First-principles data

Crystal  Case  Method  Remark  Reaction energy (final less initial state) [eV]
oxygen vacancy (V_O) in the vicinity of the Al₂O₃/In₀.₅Ga₀.₅As(110) interface  1.1 Å into the amorphous Al2O3 from interface 1, the upper (110) face of In0.5Ga0.5As against Al2O3, total charge +1, reaction: H in the O vacancy → the vacancy + H on a nearby anion  HISS  one path at one site in one model; the reactants have a lower arrangement; not checked against measurements  0.99
near-interface O vacancy in Si₄O₅N₂/Si(001)  0.8 Å into the amorphous Si4O5N2 from interface 1, total charge 0, reaction: among the atoms of Si-Si + HF, a step that breaks F-H and forms Si-F and Si-H  DFT (r2SCAN)  one path at one site in one model; an end point may not be fully relaxed; may include a change elsewhere in the stack; the path dips below its end; the products have a lower arrangement; not checked against measurements  -2.98
O vacancy near the interface between monoclinic HfO₂(001) and amorphous SiO₂, HfO₂ on top  2.2 Å into the amorphous SiO2 from interface 1, total charge 0, reaction: among the atoms of Si-Si + HCl, a step that breaks Si-Si and Cl-H and forms Hf-Cl, Hf-O, Si-Cl, Si-O and Si-H  RPBE  one path at one site in one model; not checked against measurements  -1.17
threefold As with two Ga and one As neighbour, carrying a dangling bond, near the interface of Al₂O₃ on As-terminated GaAs(001)  1.2 Å into the GaAs from interface 1, the upper As-terminated (001) face of GaAs against Al2O3, total charge 0, reaction: As• + HF → As-F + H  hybrid DFT (HSE06)  one path at one site in one model; the dangling bond's spin starts on another atom; the released atom ends up bonded, not free; an end point may not be fully relaxed; the path dips below its start; the path dips below its end; not checked against measurements  1.07
intact Si-O bond near the interface of amorphous SiO₂ on (2̄01) β-Ga₂O₃  1.7 Å into the amorphous SiO2 from interface 1, total charge 0, reaction: Si-O + H2 → Si-H + H-O  DFT (r2SCAN)  one path at one site in one model; the bonds that change differ from those named; an end point may not be fully relaxed; the reactants have a lower arrangement; not checked against measurements  -0.39
carbon dangling bond back-bonded to three silicon atoms near the interface of Al₂O₃ with the (0001) face of 4H-SiC  0.9 Å into the 4H-SiC from interface 2, the C face, (000-1), of 4H-SiC against Al2O3, total charge 0, reaction: C-H → bare C + H on a nearby anion  RPBE  one path at one site in one model; the same calculation in HSE06 missed its lab check  2.81
an O vacancy near the interface of HfO2 on Ge(001)  2.4 Å into the amorphous HfO2 from interface 1, the upper (001) face of Ge against HfO2, total charge +1, reaction: H in the O vacancy → the vacancy + H on a nearby anion  HISS  one path at one site in one model; the vacancy has moved by the end; not checked against measurements  -0.58
an O vacancy near the interface of SiO2 on Si0.5Ge0.5(001) strained to Si  0.1 Å into the amorphous SiO2 from interface 1, total charge +1, reaction: among the atoms of Si-H-Si, a step that breaks Si-H and forms Si-Si and O-H  hybrid DFT (HSE06)  one path at one site in one model; not checked against measurements  0.75
a Si dangling bond (backed by two C and one N) near the interface of nitrided SiO2 on 4H-SiC(11-20)  0.6 Å into the 4H-SiC from interface 1, total charge 0, reaction: Si• + H2O → Si-OH + H  RPBE  one path at one site in one model; the bonds that change differ from those named; the reactants have a lower arrangement; not checked against measurements  0.20
oxygen vacancy near the a-Hf₀.₅Zr₀.₅O₂/a-SiO₂ interface  0.3 Å into the amorphous Hf0.5Zr0.5O2 from interface 1, total charge +2, reaction: H in the O vacancy + H on a nearby anion → the vacancy + H2  DFT (r2SCAN)  one path at one site in one model; may include a change elsewhere in the stack; not checked against measurements  0.33
unbroken Al-Sn bond near the interface between amorphous Al₂O₃ and SnO(001)  0.7 Å into the SnO from interface 1, total charge 0, reaction: Al-Sn + HF → Al-F + H-Sn  HSE06+D3(BJ)  one path at one site in one model; may include a change elsewhere in the stack; the end differs between HSE06 and r2SCAN; not checked against measurements  -0.29
near-interface Ga dangling bond with three N back-bonds at SiO₂/GaN(11̄00)  0.7 Å into the GaN from interface 2, total charge 0, reaction: Ga• + HF → Ga-F + H  LC-ωPBE  one path at one site in one model; an end point may not be fully relaxed; not checked against measurements  0.64
regular Hf–O bond, near-interface, HfO₂ on InAs(001) with In termination  3.2 Å into the amorphous HfO2 from interface 1, the upper cation-terminated (001) face of InAs against HfO2, total charge 0, reaction: among the atoms of Hf-O + H2, a step that breaks In-O, In-O, O-Hf, O-Hf, Hf-O and H-H and forms In-O, In-H, O-Hf, O-H, O-Hf, Hf-O and Hf-O  r²SCAN+rVV10  one path at one site in one model; not checked against measurements  0.32
a regular Si-O bond near the interface of HfSiO4 on Si(001)  0.1 Å into the Si from interface 1, the upper (001) face of Si against HfSiO4, total charge 0, reaction: among the atoms of Si-O + H2O, a step that breaks O-H and forms Si-O and O-H  HISS  one path at one site in one model; not checked against measurements  1.26
a Ga dangling bond (backed by three N) near the interface of SiO2 on the polar faces of Al0.25Ga0.75N  0.6 Å into the Al0.25Ga0.75N from interface 1, the metal face, (0001), of Al0.25Ga0.75N against SiO2, total charge 0, reaction: Ga• + H2O → Ga-OH + H  RPBE  one path at one site in one model; the released atom ends up bonded, not free; the products have a lower arrangement; not checked against measurements  1.41
intact Al–O bond close to the Al₂O₃/Si(001) interface  1.8 Å into the amorphous Al2O3 from interface 1, the upper (001) face of Si against Al2O3, total charge 0, reaction: Al-O + H2O → Al-OH + H-O  RPBE  one path at one site in one model; an end point may not be fully relaxed; the path dips below its start; not checked against measurements  -0.35
an O vacancy near the interface of HfO2/SiO2 on Si0.5Ge0.5(001) strained to Si  0.3 Å into the Si0.5Ge0.5 from interface 1, the upper (001) face of Si0.5Ge0.5 against SiO2, total charge 0, reaction: Si-Si + HF → Si-F + H-Si  r²SCAN+rVV10  one path at one site in one model; an end point may not be fully relaxed; the path dips below its start; not checked against measurements  -0.79
oxygen vacancy near the a-Al₂O₃/a-SiO₂ interface  2.1 Å into the amorphous Al2O3 from interface 1, total charge 0, reaction: the O vacancy + H2 → 2 H on its cations  RPBE  one path at one site in one model; not checked against measurements  -1.34
near-interface Ga dangling bond with three N back-bonds at Al₂O₃/Al₀.₂₅Ga₀.₇₅N(0001)  0.9 Å into the Al0.25Ga0.75N from interface 1, the Ga face, (0001), of Al0.25Ga0.75N against Al2O3, total charge 0, reaction: among the atoms of Ga-F + H2O, a step that breaks Ga-F, O-Al, Al-F and O-H and forms O-H, Al-O and Al-F  r²SCAN+rVV10  one path at one site in one model; the reactants have a lower arrangement; not checked against measurements  -0.16
non-defective Ga-O bond near the HfO₂-on-GaN(0001) interface  0.0 Å into the GaN from interface 1, the Ga face, (0001), of GaN against HfO2, total charge 0, reaction: among the atoms of Ga-O + H2, a step that breaks O-Hf, O-Hf, Hf-O, Hf-O, Hf-H, Hf-O, O-Hf and H-H and forms O-H, O-Hf, Hf-O, O-Hf, Hf-O, Hf-O, Hf-H and Hf-O  r²SCAN+rVV10  one path at one site in one model; may include a change elsewhere in the stack; not checked against measurements  -0.10